Relaxed structures from a DFT study of these cases:
- an O vacancy with added H near the interface of amorphous HfO2 on amorphous InGaZnO4
- an O vacancy near the interface of amorphous HfO2 on amorphous InGaZnO4

They can include metastable forms and reference structures, such as a clean host or a free molecule. Learned potentials proposed many of the starting structures, and made any amorphous part.

A periodic cell (Ga20HHf40In20O159Zn20, charge +3), relaxed in r2SCAN:
260
Lattice="11 0 0 0 11 0 0 0 26.3517" pbc="T T T"
O 7.873 1.035 0.019
O 5.991 8.495 0.158
In 1.64 9.376 0.281
O 5.015 0.228 0.479
O 4.37 5.74 0.454
O 3.364 8.328 0.69
In 9.501 2.202 0.812
Ga 0.878 4.385 0.751
O 10.376 5.665 0.915
Zn 5.111 2.126 1.002
O 0.127 8.035 1.224
O 7.723 9.79 1.502
O 7.122 5.542 1.738
Zn 6.93 7.637 1.66
Zn 7.227 0.689 1.849
In 4.716 9.675 1.782
In 1.906 1.071 1.926
In 9.722 9.599 1.96
O 0.779 10.334 2.029
O 0.819 2.92 2.087
O 1.787 5.447 2.065
In 3.602 6.675 2.142
O 6.582 2.597 2.217
Ga 8.96 5.608 2.174
O 3.625 2.212 2.334
O 8.693 7.493 2.498
O 9.201 3.78 2.621
Ga 0.634 6.877 2.6
O 9.217 1.002 2.663
O 5.25 7.882 2.83
Zn 2.867 3.877 2.883
Zn 6.065 4.325 2.918
O 5.89 0.018 3.099
O 3.217 10.523 3.096
O 2.016 7.871 3.281
O 4.379 5.043 3.521
Zn 8.038 2.511 3.625
O 10.41 6.025 3.735
Zn 4.335 1.031 3.828
In 10.967 3.963 3.783
Ga 1.67 9.658 3.826
O 10.251 9.393 4.092
O 1.185 0.644 4.305
In 10.118 0.49 4.632
In 8.984 7.668 4.626
Ga 6.829 10.574 4.576
O 1.874 3.932 4.687
O 6.797 3.429 4.843
In 5.625 7.494 4.806
O 7.315 6.259 5.032
O 7.217 8.878 4.961
O 8.062 0.84 5.181
O 10.357 2.701 5.332
O 3.969 2.457 5.36
O 3.727 6.787 5.475
O 5.414 0.178 5.629
In 1.943 2.011 5.621
In 3.704 4.693 5.613
O 1.769 9.271 5.747
Zn 5.762 2.152 5.992
Ga 7.19 4.742 6.034
Ga 2.954 8.087 6.513
O 9.788 7.578 6.567
Zn 0 9.113 6.697
O 10.036 10.915 6.798
O 4.894 8.507 6.868
O 5.564 4.95 6.956
Ga 8.311 0.81 7.085
Ga 10.477 3.323 7.074
Ga 5.418 10.227 7.165
O 8.55 4.584 7.279
O 1.078 2.15 7.511
O 6.818 2.007 7.577
O 0.036 4.988 7.613
Zn 5.72 6.894 7.647
O 3.03 4.551 7.653
Ga 9.498 6.193 7.726
O 7.194 10.381 7.812
O 4.211 0.236 8.072
O 9.447 2.089 8.062
O 2.168 7.722 8.128
Zn 1.639 5.812 8.39
O 7.528 6.957 8.446
In 0.058 0.638 8.747
Zn 2.315 3.033 8.735
Ga 4.753 4.447 8.723
O 0.172 9.42 8.7
H 3.681 10.94 8.827
In 7.937 3.254 8.995
In 7.713 8.893 9.094
Zn 5.601 1.367 9.187
O 4.736 6.29 9.192
O 4.199 2.758 9.277
O 10.107 6.675 9.473
Ga 1.976 9.185 9.51
O 1.886 0.041 9.9
O 6.365 4.378 9.86
Ga 10.547 8.371 10.106
O 3.625 8.694 10.172
O 7.192 1.708 10.312
O 2.244 5.61 10.279
O 1.577 2.752 10.526
Ga 3.512 6.883 10.502
O 10.195 0.923 10.623
In 6.508 6.413 10.555
O 6.319 8.636 10.58
O 8.947 3.878 10.741
O 9.024 9.227 10.662
O 4.857 0.405 10.783
Ga 9.678 5.57 10.917
O 1.14 8.231 10.986
In 3.327 1.712 11.178
Ga 4.876 9.641 11.172
In 8.375 0.397 11.43
Ga 1.823 4.289 11.579
O 8.276 6.492 11.649
Zn 0.739 0.305 11.724
Zn 6.893 3.137 11.717
O 0.061 4.944 11.903
O 4.773 6.563 11.865
O 3.625 3.721 11.992
In 9.891 3.019 12.477
O 10.89 9.732 12.69
Ga 4.574 5.007 12.815
In 8.804 8.449 12.822
O 2.531 0.762 12.943
O 8.029 1.968 12.924
O 4.504 9.397 12.912
Ga 1.018 8.22 12.961
O 6.303 4.369 13.072
O 7.883 10.354 13.137
O 10.944 1.469 13.252
O 10.461 7.218 13.294
O 2.049 6.62 13.352
O 1.428 3.778 13.486
Zn 7.815 5.652 13.655
Zn 5.729 8.242 13.689
O 7.372 7.503 13.914
O 9.466 4.477 13.954
Hf 0.342 5.504 14.092
Zn 3.313 10.247 14.125
Zn 10.438 10.748 14.181
Hf 1.677 2.016 14.4
O 4.306 5.424 14.608
O 1.895 8.799 14.626
Hf 7.552 0.88 14.731
O 5.824 2.183 15.126
Hf 3.029 7.044 15.191
Hf 5.655 4.154 15.434
O 4.751 8.106 15.38
O 0.836 0.253 15.536
O 9.112 10.88 15.531
O 7.345 5.106 15.592
O 8.659 2.333 15.743
O 3.133 2.591 15.737
O 0.397 2.76 15.809
O 1.738 5.527 15.786
O 10.288 5.945 15.836
O 6.185 10.75 15.785
O 3.43 10.694 15.986
Hf 9.158 4.282 16.164
Hf 4.634 1.178 16.534
Hf 10.239 1.227 16.683
Hf 1.327 9.632 16.728
Hf 5.864 8.984 16.836
O 7.535 7.987 16.944
O 2.403 7.77 17.052
O 10.819 8.188 17.113
Hf 1.85 3.32 17.358
O 5.406 4.284 17.358
Hf 0.623 6.328 17.397
O 10.876 4.223 17.594
O 10.515 10.542 17.845
O 8.303 4.623 17.948
O 5.098 7.378 17.975
O 5.909 1.455 18.063
Hf 9.067 8.726 18.134
O 3.493 2.249 18.231
Hf 6.752 6.083 18.215
O 9.349 1.935 18.346
O 2.305 10.183 18.314
O 1.048 1.818 18.358
O 2.109 5.093 18.505
O 5.1 9.918 18.528
O 7.962 10.344 18.597
Hf 3.563 8.453 19.027
Hf 5.216 3.186 19.168
O 8.131 7.169 19.221
Hf 9.824 3.773 19.297
O 10.607 6.06 19.276
Hf 2.553 0.799 19.63
Hf 9.651 0.378 19.662
O 5.848 5.261 19.749
O 1.689 7.728 19.663
Hf 6.316 0.232 19.766
O 9.999 8.864 19.981
O 6.839 2.483 20.188
Hf 1.403 5.717 20.339
O 4.548 1.252 20.353
O 8.643 4.77 20.547
O 0.522 0.15 20.569
O 2.985 9.905 20.604
O 0.456 3.968 20.664
O 4.271 7.583 20.686
O 9.686 2.185 20.789
O 4.139 3.812 20.784
O 8.103 0.15 20.949
Hf 9.281 6.689 20.904
Hf 0.817 9.092 21.017
O 2.255 1.966 21.319
O 5.981 9.899 21.46
Hf 4.674 5.694 21.602
Hf 7.54 3.527 21.744
O 0.186 6.981 21.727
Hf 0.381 2.214 21.872
O 7.918 7.799 21.874
O 2.549 5.895 21.974
Hf 4.096 2.31 22.301
O 6.511 5.177 22.317
Hf 4.176 9.216 22.258
Hf 7.886 9.75 22.395
O 2.076 8.664 22.6
O 10.089 9.533 22.559
O 4.019 0.225 22.829
O 6.127 2.4 22.869
O 8.972 5.622 22.872
O 5.074 7.371 23.112
O 4.139 4.272 23.212
O 8.66 2.899 23.315
Hf 1.544 6.929 23.426
O 0.621 0.81 23.464
O 0.376 3.388 23.524
Hf 7.26 6.693 23.561
O 8.497 0.064 24.01
O 7.215 8.721 24.124
O 3.215 2.113 24.297
Hf 10.401 10.403 24.343
Hf 9.68 4.428 24.36
O 3.944 9.272 24.507
O 6.098 0.286 24.602
Hf 7.226 2.017 24.587
O 0.116 6.014 24.611
O 2.97 6.337 24.709
Hf 4.092 0.244 24.867
O 5.906 5.856 24.924
O 0.633 8.632 24.917
Hf 1.187 2.08 25.009
Hf 3.984 4.379 25.167
O 8.517 6.347 25.272
Hf 4.589 7.445 25.292
O 5.553 3.094 25.706
O 8.244 3.595 25.689
Hf 7.329 9.986 25.743
O 9.315 9.223 25.849
O 10.766 0.823 25.934
Hf 10.179 7.286 25.86
O 10.771 3.389 25.962
O 2.276 3.696 26.072
O 2.334 0.401 26.164
Zn 6.841 4.833 26.296

A periodic cell (Ga20HHf40In20O159Zn20, charge +3), relaxed in r2SCAN:
260
Lattice="11 0 0 0 11 0 0 0 26.3517" pbc="T T T"
O 7.856 1.071 0.006
O 5.993 8.51 0.138
In 1.669 9.408 0.225
O 5.089 0.248 0.435
O 4.376 5.761 0.431
Ga 0.885 4.435 0.733
O 3.381 8.366 0.674
In 9.494 2.236 0.769
Zn 5.162 2.159 0.949
O 10.38 5.686 0.887
O 0.165 8.064 1.198
O 7.674 9.829 1.516
Zn 6.924 7.628 1.622
O 7.112 5.542 1.704
In 1.932 1.152 1.804
In 4.783 9.707 1.752
Zn 7.242 0.723 1.866
In 9.711 9.623 1.88
O 1.798 5.519 2.049
O 0.798 10.397 1.957
O 0.849 2.988 2.086
Ga 8.953 5.611 2.116
In 3.626 6.714 2.111
O 3.646 2.308 2.233
O 6.603 2.618 2.214
O 8.702 7.488 2.408
O 9.246 1.037 2.597
O 9.208 3.82 2.649
Ga 0.659 6.953 2.602
Zn 2.879 3.946 2.838
O 5.257 7.908 2.813
Zn 6.079 4.338 2.906
O 3.262 10.648 2.935
O 5.878 0.091 3.154
O 2.044 7.953 3.277
O 4.413 5.066 3.516
Zn 8.052 2.53 3.643
Ga 1.764 9.761 3.642
Zn 4.358 1.174 3.728
O 10.449 6.089 3.728
In 10.988 4.031 3.782
O 10.227 9.384 3.991
O 1.226 0.616 4.261
In 10.158 0.471 4.516
In 8.997 7.651 4.545
Ga 6.846 10.592 4.586
O 1.925 3.96 4.655
In 5.649 7.453 4.78
O 6.788 3.365 4.894
O 7.237 8.869 4.864
O 7.331 6.204 4.96
O 8.13 0.845 5.123
O 3.998 2.388 5.34
O 10.434 2.743 5.326
O 3.711 6.775 5.434
In 1.923 2.038 5.553
In 3.748 4.684 5.608
O 2.298 9.476 5.627
O 5.521 0.089 5.824
Ga 7.21 4.72 6.023
Zn 5.77 2.076 6.094
H 1.596 9.854 6.171
O 9.652 7.495 6.549
Ga 3.139 8.071 6.568
O 10.251 0.068 6.663
O 5.077 8.394 6.792
Ga 8.469 0.839 7.035
O 5.587 4.923 6.959
Ga 10.55 3.341 7.087
Zn 9.924 9.25 7.108
Ga 5.931 10.008 7.189
O 8.496 4.598 7.348
O 1.139 2.174 7.47
O 7.891 10.053 7.539
O 6.936 1.857 7.603
O 3.053 4.593 7.65
O 0.023 5.027 7.624
Zn 5.79 6.821 7.725
Ga 9.446 6.183 7.807
O 9.542 2.11 8.094
O 2.128 7.819 8.054
Zn 1.637 5.866 8.371
Zn 2.384 3.053 8.663
Ga 4.793 4.356 8.72
O 7.478 7.053 8.655
O 0.015 9.517 8.759
In 0.147 0.752 8.858
O 5.634 10.241 8.943
O 4.272 2.562 9.015
In 7.936 3.175 9.029
O 4.734 6.208 9.236
Zn 5.63 1.162 9.356
In 7.394 9.042 9.383
O 10.104 6.723 9.508
Ga 1.96 9.188 9.499
O 1.932 0.039 9.845
O 6.334 4.268 9.905
Ga 10.454 8.446 10.17
O 3.598 8.635 10.152
O 2.178 5.653 10.266
O 7.249 1.629 10.366
O 1.545 2.756 10.39
Ga 3.513 6.846 10.543
In 6.492 6.323 10.625
O 10.235 0.95 10.73
O 9.02 3.866 10.67
O 8.929 9.246 10.793
Ga 9.689 5.569 10.917
O 1.077 8.319 10.992
O 6.287 8.52 11.046
O 4.867 0.503 11.128
In 3.183 1.606 11.105
Ga 4.795 9.67 11.139
In 8.421 0.36 11.544
Ga 1.785 4.262 11.509
O 8.26 6.392 11.705
Zn 6.74 2.985 11.762
O 3.594 3.671 11.827
Zn 0.666 0.258 11.886
O 0.056 4.915 11.909
O 4.722 6.466 11.924
In 9.82 3.003 12.46
Ga 4.48 4.885 12.823
O 4.247 9.262 12.839
O 10.821 9.71 12.782
O 2.382 0.727 12.918
In 8.691 8.383 12.888
O 7.967 1.958 12.972
Ga 0.962 8.212 12.979
O 6.221 4.28 13.086
O 10.412 7.179 13.264
O 7.947 10.356 13.279
O 10.814 1.476 13.366
O 1.457 3.751 13.446
O 2.001 6.615 13.352
Zn 5.544 8.065 13.477
Zn 7.759 5.598 13.637
O 9.446 4.457 13.95
O 7.221 7.436 13.912
Hf 0.324 5.472 14.07
Zn 3.256 10.208 14.11
Zn 10.316 10.705 14.269
Hf 1.612 2.002 14.404
O 4.228 5.353 14.601
O 1.813 8.766 14.668
Hf 7.529 0.883 14.799
O 5.789 2.176 15.165
Hf 2.984 7.025 15.186
O 4.71 8.053 15.313
Hf 5.624 4.145 15.437
O 0.786 0.254 15.559
O 7.32 5.089 15.577
O 3.092 2.556 15.731
O 9.054 10.875 15.674
O 8.649 2.343 15.774
O 0.37 2.796 15.808
O 1.712 5.49 15.794
O 10.271 5.956 15.812
O 6.129 10.754 15.795
O 3.383 10.665 15.957
Hf 9.14 4.293 16.153
Hf 4.588 1.152 16.54
Hf 10.236 1.253 16.724
Hf 1.305 9.634 16.721
Hf 5.812 8.953 16.752
O 7.515 8.025 16.927
O 2.377 7.763 17.056
O 10.785 8.206 17.107
Hf 1.834 3.352 17.334
O 5.381 4.32 17.362
Hf 0.589 6.341 17.38
O 10.853 4.246 17.593
O 8.286 4.658 17.941
O 5.072 7.386 17.95
O 10.504 10.563 17.895
O 5.883 1.477 18.052
Hf 9.042 8.775 18.119
O 3.466 2.272 18.225
Hf 6.738 6.109 18.207
O 1.025 1.837 18.327
O 2.3 10.206 18.3
O 9.328 1.97 18.372
O 2.091 5.117 18.496
O 5.085 9.933 18.469
O 7.955 10.391 18.627
Hf 3.552 8.478 19
Hf 5.196 3.209 19.146
O 8.113 7.209 19.202
Hf 9.802 3.818 19.296
O 10.596 6.088 19.269
Hf 2.527 0.827 19.612
Hf 6.294 0.248 19.739
Hf 9.619 0.417 19.681
O 5.841 5.295 19.747
O 1.679 7.761 19.66
O 9.979 8.86 19.987
O 6.823 2.519 20.163
O 4.53 1.279 20.337
Hf 1.394 5.746 20.32
O 8.631 4.825 20.547
O 0.501 0.188 20.571
O 2.968 9.936 20.59
O 0.446 3.997 20.651
O 4.263 7.618 20.669
O 9.654 2.236 20.804
O 4.124 3.847 20.762
Hf 9.272 6.754 20.884
O 8.068 0.203 20.968
Hf 0.809 9.12 20.998
O 2.243 2.001 21.302
O 5.96 9.922 21.439
Hf 4.676 5.727 21.579
Hf 7.531 3.556 21.714
O 0.18 7.016 21.719
Hf 0.369 2.252 21.852
O 7.893 7.843 21.861
O 2.545 5.928 21.955
Hf 4.162 9.244 22.23
Hf 4.09 2.347 22.267
O 6.512 5.212 22.305
Hf 7.863 9.792 22.396
O 2.063 8.698 22.59
O 10.061 9.57 22.557
O 4.001 0.259 22.804
O 6.122 2.433 22.847
O 8.978 5.685 22.873
O 5.069 7.413 23.097
O 4.139 4.311 23.184
O 8.654 2.951 23.298
O 0.61 0.848 23.446
Hf 1.537 6.957 23.4
O 0.375 3.431 23.505
Hf 7.262 6.729 23.545
O 8.5 0.115 24.012
O 7.231 8.757 24.131
O 3.222 2.164 24.273
Hf 9.679 4.472 24.344
Hf 10.397 10.445 24.329
O 6.108 0.31 24.539
O 3.937 9.31 24.495
Hf 7.237 2.043 24.552
O 0.117 6.053 24.607
O 2.965 6.367 24.692
Hf 4.106 0.285 24.824
O 5.9 5.888 24.897
O 0.613 8.673 24.897
Hf 1.189 2.131 24.972
Hf 3.985 4.408 25.136
O 8.512 6.381 25.275
Hf 4.584 7.476 25.263
O 5.569 3.128 25.663
O 8.257 3.621 25.68
Hf 7.305 10.036 25.742
O 10.787 0.87 25.922
O 10.781 3.427 25.945
Hf 10.176 7.318 25.855
O 9.314 9.282 25.892
O 2.358 0.44 26.112
O 2.279 3.733 26.057
Zn 6.836 4.857 26.256

A periodic cell (Ga20HHf40In20O159Zn20, charge +3), relaxed in r2SCAN:
260
Lattice="11 0 0 0 11 0 0 0 26.3517" pbc="T T T"
O 7.832 1.131 0.077
O 5.979 8.537 0.166
In 1.627 9.43 0.257
O 5.087 0.249 0.493
O 4.36 5.799 0.454
Ga 0.861 4.423 0.709
O 3.355 8.395 0.68
In 9.542 2.227 0.819
Zn 5.127 2.179 0.857
O 10.367 5.692 0.887
O 0.136 8.047 1.201
O 7.671 9.842 1.562
O 7.132 5.574 1.696
Zn 6.915 7.687 1.663
In 4.69 9.741 1.826
Zn 7.22 0.73 1.905
In 9.698 9.589 1.921
In 1.922 1.091 1.95
O 0.749 2.926 2.026
O 1.777 5.472 2.041
O 0.743 10.36 2.003
O 3.587 2.353 2.15
In 3.586 6.747 2.115
Ga 8.969 5.637 2.154
O 6.343 2.565 2.449
O 8.69 7.516 2.474
O 9.157 3.807 2.593
Ga 0.624 6.9 2.579
O 9.162 1.08 2.686
Zn 2.886 3.988 2.808
O 5.233 7.923 2.835
Zn 6.119 4.454 2.906
O 3.205 10.589 3.056
O 5.85 0.073 3.233
O 2.009 7.888 3.264
Zn 4.802 1.702 3.53
O 4.414 5.078 3.53
Zn 8.082 2.574 3.712
In 10.983 3.962 3.744
O 10.412 6.02 3.7
Ga 1.702 9.691 3.761
O 10.187 9.417 4.053
O 1.187 0.702 4.199
In 10.137 0.516 4.576
O 1.937 3.868 4.631
In 8.975 7.684 4.616
Ga 6.908 10.552 4.575
In 5.587 7.431 4.801
O 7.173 8.846 4.925
O 6.87 3.449 4.95
O 7.32 6.244 4.961
O 8.055 0.828 5.2
O 4.137 2.424 5.308
O 10.275 2.747 5.271
O 3.643 6.756 5.426
H 4.586 10.84 5.428
In 2.09 1.945 5.512
In 3.731 4.685 5.612
O 1.812 9.355 5.688
O 5.417 0.066 5.876
Ga 7.239 4.822 6.096
Zn 5.861 2.233 6.165
Ga 2.917 8.093 6.441
O 9.9 7.523 6.493
O 4.894 8.456 6.729
Zn 0.006 9.148 6.679
O 10.238 10.992 6.685
Ga 10.608 3.238 7.023
O 5.576 4.941 6.969
Ga 8.474 0.717 7.09
Ga 5.842 9.931 7.294
O 1.19 2.089 7.384
O 8.557 4.678 7.372
O 0.179 4.912 7.532
O 7.7 10.055 7.527
O 6.937 1.817 7.636
O 3.079 4.488 7.637
Ga 9.738 6.128 7.648
Zn 5.532 6.894 7.765
O 9.56 2.078 8.055
O 2.159 7.722 8.057
Zn 1.765 5.8 8.378
Zn 2.371 2.975 8.667
Ga 4.805 4.311 8.741
O 7.211 7.145 8.669
O 0.203 9.447 8.671
In 0.172 0.65 8.771
O 4.275 2.526 9.038
In 7.982 3.167 9.01
O 5.521 10.232 9.026
O 4.633 6.127 9.282
Zn 5.644 1.155 9.408
O 10.074 6.675 9.415
In 7.406 9.068 9.396
Ga 2.014 9.172 9.512
O 1.974 0.036 9.866
O 6.364 4.253 9.892
Ga 10.498 8.398 10.036
O 3.631 8.598 10.175
O 7.293 1.617 10.345
O 2.137 5.637 10.301
O 1.552 2.75 10.402
O 10.271 0.875 10.63
In 6.472 6.355 10.584
Ga 3.467 6.825 10.615
O 9.039 3.834 10.668
O 9.009 9.218 10.717
Ga 9.675 5.552 10.864
O 1.077 8.273 10.96
In 3.201 1.613 11.134
O 6.347 8.586 11.124
Ga 4.818 9.691 11.147
O 4.902 0.534 11.21
In 8.486 0.374 11.522
Ga 1.759 4.249 11.533
Zn 6.761 2.997 11.736
O 8.259 6.388 11.658
Zn 0.694 0.255 11.828
O 3.579 3.679 11.857
O 0.026 4.942 11.91
O 4.742 6.471 11.942
In 9.813 3.041 12.498
Ga 4.5 4.881 12.832
In 8.674 8.368 12.8
O 4.219 9.253 12.832
O 10.871 9.726 12.75
O 2.378 0.742 12.937
O 7.965 1.962 12.956
Ga 0.96 8.213 12.954
O 6.238 4.275 13.094
O 8.007 10.359 13.242
O 10.789 1.459 13.315
O 2.005 6.618 13.333
O 10.402 7.206 13.286
O 1.399 3.749 13.453
Zn 5.542 8.066 13.456
Zn 7.753 5.614 13.648
O 7.229 7.447 13.89
O 9.428 4.479 13.973
Hf 0.303 5.506 14.073
Zn 3.245 10.214 14.102
Zn 10.281 10.682 14.228
Hf 1.567 1.99 14.405
O 4.232 5.345 14.611
O 1.81 8.757 14.67
Hf 7.507 0.885 14.77
O 5.762 2.176 15.16
Hf 2.987 7.032 15.177
O 4.723 8.047 15.307
Hf 5.64 4.149 15.44
O 0.753 0.25 15.546
O 7.328 5.103 15.605
O 9.026 10.866 15.648
O 3.04 2.529 15.739
O 8.605 2.338 15.761
O 0.313 2.786 15.819
O 1.701 5.513 15.782
O 10.262 5.956 15.832
O 6.112 10.751 15.774
O 3.362 10.657 15.958
Hf 9.151 4.28 16.17
Hf 4.572 1.146 16.535
Hf 10.188 1.225 16.703
Hf 5.822 8.947 16.742
Hf 1.315 9.637 16.707
O 7.524 8.02 16.928
O 2.393 7.767 17.057
O 10.796 8.209 17.116
Hf 1.813 3.334 17.346
O 5.379 4.312 17.365
Hf 0.597 6.345 17.384
O 10.86 4.254 17.607
O 5.082 7.381 17.946
O 10.492 10.561 17.891
O 5.872 1.471 18.047
O 8.293 4.647 17.958
Hf 9.046 8.768 18.123
O 3.462 2.267 18.227
Hf 6.744 6.1 18.203
O 2.294 10.208 18.302
O 1.021 1.842 18.37
O 9.324 1.972 18.361
O 2.095 5.109 18.5
O 5.085 9.928 18.46
O 7.955 10.386 18.626
Hf 3.559 8.475 18.989
Hf 5.189 3.203 19.145
O 8.113 7.203 19.208
Hf 9.809 3.813 19.306
O 10.598 6.088 19.282
Hf 2.527 0.824 19.618
Hf 6.294 0.246 19.733
Hf 9.625 0.417 19.677
O 1.684 7.757 19.655
O 5.849 5.285 19.75
O 9.981 8.857 19.996
O 6.819 2.516 20.16
O 4.529 1.278 20.343
Hf 1.393 5.74 20.321
O 0.503 0.175 20.581
O 8.646 4.823 20.57
O 2.97 9.929 20.589
O 0.451 3.996 20.669
O 4.264 7.613 20.662
O 9.673 2.223 20.79
O 4.127 3.844 20.772
Hf 9.268 6.766 20.894
O 8.068 0.205 20.965
Hf 0.824 9.111 20.984
O 2.245 1.99 21.319
O 5.952 9.932 21.437
Hf 4.669 5.73 21.578
Hf 7.506 3.569 21.706
O 0.18 7.03 21.723
Hf 0.372 2.244 21.861
O 7.881 7.865 21.867
O 2.542 5.935 21.961
Hf 4.163 9.247 22.23
Hf 4.088 2.344 22.282
O 6.504 5.226 22.316
Hf 7.856 9.812 22.408
O 2.057 8.707 22.596
O 10.013 9.588 22.584
O 4.006 0.259 22.822
O 6.124 2.438 22.863
O 8.969 5.723 22.888
O 5.064 7.428 23.095
O 4.13 4.312 23.195
O 8.664 2.957 23.261
Hf 1.535 6.966 23.402
O 0.603 0.846 23.471
O 0.384 3.427 23.508
Hf 7.243 6.758 23.544
O 8.473 0.158 24.051
O 7.201 8.791 24.147
O 3.216 2.149 24.29
Hf 9.689 4.463 24.314
Hf 10.376 10.455 24.35
O 3.927 9.316 24.497
O 6.085 0.347 24.601
Hf 7.261 2.055 24.55
O 0.105 6.064 24.604
O 2.964 6.391 24.699
Hf 4.086 0.281 24.845
O 5.874 5.917 24.902
O 0.592 8.694 24.91
Hf 1.193 2.12 25
Hf 3.982 4.45 25.142
O 8.475 6.414 25.293
Hf 4.576 7.508 25.285
O 8.252 3.645 25.636
O 5.58 3.18 25.664
Hf 10.157 7.327 25.846
Hf 7.28 10.055 25.777
O 10.775 0.859 25.945
O 10.76 3.424 25.923
O 9.284 9.291 25.909
O 2.267 3.764 26.032
O 2.355 0.446 26.168
Zn 6.899 4.935 26.216
